Computed values

With DFT (PBEsol), we obtain for CuAl3P2Se2 (P-4m2) (+1% biaxial strain in the (001) plane) a lowest optical phonon at the zone centre (negative if imaginary) of 60.12 cm⁻¹.
With DFT (PBEsol), we obtain for Al2NiSc (#63) a density of states within about 0.2 eV of the Fermi level of 0.428 states/eV per atom.